AgGaP2S6 [C2] was studied in r2SCAN+rVV10 shifted to the HSE06 gap, where its index of refraction at 589 nm for light polarized perpendicular to the ab-plane equals 2.45, its b-axis refractive index at 589 nm equals 2.93 and its n (E ∥ a, λ = 589 nm) equals 2.93.
UMnB4 [Pbam] was studied in r²SCAN, where its N(EF) with SOC equals 0.48 per eV per atom.
Within r²SCAN, AuTiS2 [R-3m] is found to have a L* of 65, a colour parameter a* of -5, a b* (CIELAB color) of 11 and a CIELAB chroma C* of 12.
RbZnSbTe3 [Cmcm] was studied in r2SCAN+rVV10, where its intensity reflection coefficient at 450 nm equals 41 %, its intensity reflection coefficient at 550 nm equals 47 %, its intensity reflection coefficient at 633 nm equals 44 % and its intensity reflection coefficient at 650 nm equals 43 %.
Within HSE, SiTe2 [P21/c] is found to have a calculated band gap of 1.41 eV.
Within r2SCAN shifted to the HSE06 gap, KOsF6 (potassium hexafluoroosmate(V)) [R-3] is found to have a photon energy hν at the 1 per micron onset of direct absorption of 3.82 eV, a calculated absorption edge offset above Eg of 0.00 eV, a photon energy hν at the 10 per micron onset of direct absorption of 3.85 eV, an α_dir(589 nm) of 0.00 per μm and an ideal PCE at 0.5 μm absorber thickness (direct transitions only) of 0.2 %.
Within r²SCAN, K2TcF6 (potassium hexafluorotechnetate(IV)) [P4_2/mnm] is found to have a formation energy per atom of -2.83 eV atom⁻¹.
Mg3AgAu [C2/m] was studied in r²SCAN, where its N(EF) with SOC equals 0.28 per eV per atom.
Within r²SCAN, the 193Ir Mössbauer spectrum of CaIrPtAl2 [P4/nmm] is found to have an Ir isomer shift relative to Ir metal of 0.38 mm/s.
CaMn2PN [Cmcm] was studied in r²SCAN, where its band gap pressure coefficient equals -47.4 meV/GPa, its calculated change in band gap per unit volumetric strain equals 3.34 eV, its calculated slope of the minimum direct gap vs. ln(V/V0) equals 2.95 eV, its d ln M/d ln V equals 1.21 and its bulk modulus (K) equals 70.6 GPa.
Hf4InN [P2/m] was studied in r²SCAN, where its N(EF) with SOC equals 0.42 per eV per atom.
AgInSnSe4 [I-4] was studied in r2SCAN+rVV10, where its electron band mass equals 0.15 m_e.
Within r²SCAN, Ag7Al3 [C2/m] is found to have an imaginary dielectric function ε2 (interband only) at 3 eV of 7.5 and an imaginary dielectric function ε2 (interband only) at 5 eV of 3.9.
Within r²SCAN, ScSn3 [Cmcm] is found to have a C44 of 33.1 GPa, a C55 of 56.1 GPa and a C66 of 31.9 GPa.
CaCo2CP [Cmcm] was studied in r²SCAN, where its average interband contribution to Im(ε) in the 800–2500 nm range equals 20.
Within r2SCAN shifted to the HSE06 gap + SOC, LuTeI [P3m1] is found to have a calculated absorption edge offset above Eg of 0.82 eV, a photon energy hν at the 10 per micron onset of direct absorption of 3.12 eV, an α_dir(589 nm) of 0.00 per μm and an ideal PCE at 0.5 μm absorber thickness (direct transitions only) of 2.5 %.